* ordered Sn0.5Si0.5O2 (Pmn21, #31), (1 0 0) surface plane, 5.9 Å film: DFT (r2SCAN) average distance from each atom to its closest neighbor 1.760 Å, film thickness t from the outermost nuclear positions 5.968 Å, shortest nearest-neighbor distance 1.630 Å
* WS3 (P4/ncc, #130), two-dimensional crystal, 2 layers: hybrid DFT (HSE06) calculated minimum direct band gap 1.628 eV
* Cu2ClBr (Pmc21), (010) surface, 6.6 Å film: PET-OMAD-S (machine-learned potential) E_surf 0.01 J m-2
* ordered Ga0.2Al0.8As0.8Sb0.2 (Cm, #8): DFT (PBE) lattice parameter along the a axis 7.148 Å, unit-cell edge length b 4.127 Å, cell length c 17.03 Å